Task: estimate the r2SCAN result for V3CrPt4 (I4/mmm) (remark: doubtful).
Answer: density of states within about 0.4 eV of the Fermi energy 0.824 states/eV per atom, degree of spin polarisation around EF -6.04 %, shear modulus (VRH average) 124.6 GPa, isotropic Young's modulus in the Voigt–Reuss–Hill (VRH) scheme 312.2 GPa, maximum phonon frequency at Γ (simulation cell) 260.1 cm-1 and maximum site-projected spin moment 2.893 Bohr magnetons